Relaxed structures from a DFT study of the reaction C2H5* → H* + C2H4(g) (β-hydride elimination; the group's β H atom goes to a surface As atom that is three or more bonds from its site) at two bonded surface atoms (In-C2H5 and bare As) on otherwise clean InAs(110)

They can include metastable forms and reference structures, such as a clean host or a free molecule. Learned potentials proposed many of the starting structures, and made any amorphous part.

A slab (As30C2H17In30, net moment 1 μB), relaxed in r2SCAN+rVV10 with the first 24 atoms held:
79
Lattice="12.9031 0 0 0 12.1652 0 0 0 27.5" pbc="T T F"
H 0 1.01 6
H 4.301 1.01 6
H 8.602 1.01 6
H 0 7.093 6
H 4.301 7.093 6
H 8.602 7.093 6
H 2.151 3.679 6.18
H 6.452 3.679 6.18
H 10.753 3.679 6.18
H 2.151 9.761 6.18
H 6.452 9.761 6.18
H 10.753 9.761 6.18
In 0 0 7.429
In 4.301 0 7.429
In 8.602 0 7.429
As 2.151 4.562 7.429
As 6.452 4.562 7.429
As 10.753 4.562 7.429
In 0 6.083 7.429
In 4.301 6.083 7.429
In 8.602 6.083 7.429
As 2.151 10.645 7.429
As 6.452 10.645 7.429
As 10.753 10.645 7.429
In 2.148 2.954 9.538
In 6.453 2.955 9.54
In 10.752 2.959 9.546
In 2.158 9.037 9.542
In 6.444 9.037 9.541
In 10.752 9.039 9.541
As 4.301 1.429 9.604
As 8.603 1.426 9.604
As 12.901 1.426 9.604
As 0.001 7.516 9.604
As 4.301 7.504 9.607
As 8.6 7.515 9.604
As 2.148 4.448 11.711
As 6.453 4.448 11.713
As 10.752 4.445 11.731
In -0.001 5.985 11.729
In 4.301 5.977 11.738
In 8.601 5.985 11.729
As 2.154 10.516 11.734
As 6.447 10.516 11.733
As 10.751 10.523 11.729
In 0.004 12.059 11.725
In 4.301 12.065 11.728
In 8.596 12.06 11.726
As 0.027 1.465 13.844
As 8.572 1.466 13.844
As 4.301 1.465 13.858
As 4.299 7.433 13.899
As 0.009 7.527 13.874
As 8.591 7.528 13.874
In 2.177 3.041 13.978
In 6.422 3.044 13.984
In 10.752 2.956 13.956
In 2.199 9.023 13.963
In 6.4 9.023 13.961
In 10.752 9.048 13.962
In 0.005 11.648 15.528
In 8.594 11.648 15.526
In 8.603 5.539 15.576
In 12.898 5.537 15.575
In 4.299 11.65 15.55
In 4.306 5.941 16.109
As 2.169 4.327 16.248
As 6.436 4.322 16.259
As 10.752 4.255 16.268
As 2.15 10.358 16.262
As 6.45 10.358 16.26
As 10.751 10.372 16.257
H 3.366 7.789 17.847
H 5.133 7.869 17.819
C 4.28 7.192 17.918
H 5.25 5.774 19.249
C 4.336 6.37 19.193
H 3.493 5.679 19.267
H 4.31 7.007 20.083

A slab (As30H13In30, net moment 1 μB), relaxed in r2SCAN+rVV10 with the first 24 atoms held:
73
Lattice="12.9031 0 0 0 12.1652 0 0 0 27.5" pbc="T T F"
H 0 1.01 6
H 4.301 1.01 6
H 8.602 1.01 6
H 0 7.093 6
H 4.301 7.093 6
H 8.602 7.093 6
H 2.151 3.679 6.18
H 6.452 3.679 6.18
H 10.753 3.679 6.18
H 2.151 9.761 6.18
H 6.452 9.761 6.18
H 10.753 9.761 6.18
In 0 0 7.429
In 4.301 0 7.429
In 8.602 0 7.429
As 2.151 4.562 7.429
As 6.452 4.562 7.429
As 10.753 4.562 7.429
In 0 6.083 7.429
In 4.301 6.083 7.429
In 8.602 6.083 7.429
As 2.151 10.645 7.429
As 6.452 10.645 7.429
As 10.753 10.645 7.429
In 6.446 2.947 9.533
In 10.746 2.949 9.533
In 2.163 2.951 9.539
In 2.15 9.023 9.519
In 6.449 9.034 9.538
In 10.753 9.031 9.537
As 0.001 1.437 9.598
As 4.303 1.418 9.614
As 8.6 1.422 9.61
As -0.001 7.503 9.612
As 4.302 7.505 9.611
As 8.601 7.514 9.602
As 2.157 4.425 11.739
As 6.463 4.433 11.72
As 10.739 4.438 11.717
In 0 5.951 11.722
In 4.31 5.961 11.725
In 8.599 5.985 11.721
As 2.154 10.534 11.684
As 6.453 10.518 11.727
As 10.75 10.51 11.735
In 12.893 12.047 11.697
In 8.601 12.052 11.731
In 4.315 12.057 11.751
As 12.9 1.474 13.814
In 2.159 8.993 13.83
As 4.314 1.364 13.919
As 8.586 1.414 13.888
In 6.414 2.948 13.933
In 10.723 2.966 13.937
As 4.324 7.51 13.879
As 8.563 7.529 13.866
As 12.896 7.496 13.876
In 2.213 2.941 13.965
In 10.737 9.017 13.95
In 6.424 9.122 13.992
In 8.594 5.539 15.544
In 12.724 11.705 15.513
In 0.002 5.501 15.553
In 4.307 5.521 15.568
In 8.599 11.602 15.596
As 2.226 10.715 15.864
In 4.596 12.141 16.202
As 2.156 4.233 16.287
As 6.457 4.228 16.265
As 10.739 4.238 16.266
As 10.742 10.29 16.304
As 6.507 10.286 16.351
H 1.984 9.74 16.997
